First-principles data

zincblende GaSb, [110] axis strained uniaxially by +2% by MACE-MPA-0 (machine-learned potential) => E(ε) − E(0) 2.437 meV/atom, uniaxial stress σ (positive in tension) 1.299 GPa
MgZnF4 (P-421m), +2% biaxial strain in the (001) plane, other dimensions held by DFT (PBE) => E(ε) − E(0) 4.696 meV/atom, half-trace of the in-plane stress tensor (compression negative) 3.542 GPa
trigonal Ti3Ta3Ru4Cu2 (P-3m1), -1.2% biaxial strain parallel to (0001) by PET-OMAD-S (machine-learned potential) => E(ε) − E(0) 4.165 meV/atom, half-trace of the in-plane stress tensor (compression negative) -3.812 GPa
orthorhombic WMoIrPt (Pmm2), [001] axis strained uniaxially by +2% by SCAN (remark: doubtful) => E(ε) − E(0) 9.680 meV/atom
cubic BaTiO3 (Pm-3m), +3% uniaxial strain along [001] by rigid-ion Morse (force field) => E(ε) − E(0) 4.348 meV/atom, uniaxial stress σ (positive in tension) 3.536 GPa
hexagonal TaNbC2 (P-6m2), +1.5% biaxial strain parallel to (10-10) by r2SCAN meta-GGA (remark: doubtful: it includes the strain energy of another functional's geometry) => E(ε) − E(0) 3.011 meV/atom
monoclinic HfWO4 (Pc), +6.75% [001]/[010] shear strain by DFT (PBEsol) => E(ε) − E(0) 19.64 meV/atom, τ 8.468 GPa
CuAu-ordered InGaSb2, -1% biaxial strain parallel to (001) by DFT-LDA => E(ε) − E(0) 1.450 meV/atom, half-trace of the in-plane stress tensor (compression negative) -0.773 GPa
TiTaNb5N7 (I4mm), +1.2% shear strain between [001] and [100] by PET-OMat-S (machine-learned potential) => E(ε) − E(0) 0.365 meV/atom, τ 0.822 GPa
Pb3Sn3STe5 (Pmmm), +1.5% uniaxial strain along [001] by DFT (PBE) => E(ε) − E(0) 1.139 meV/atom, uniaxial stress σ (positive in tension) 0.734 GPa
CdHgZn2Se4 (P3m1), +1% biaxial strain in the (0001) plane by DFT (PBEsol) => E(ε) − E(0) 1.280 meV/atom, half-trace of the in-plane stress tensor (compression negative) 0.908 GPa
Al4B4N4As3P (P-6m2), +1.5% biaxial strain in the (0001) plane by PBE+D3(BJ) => E(ε) − E(0) 11.22 meV/atom, half-trace of the in-plane stress tensor (compression negative) 7.875 GPa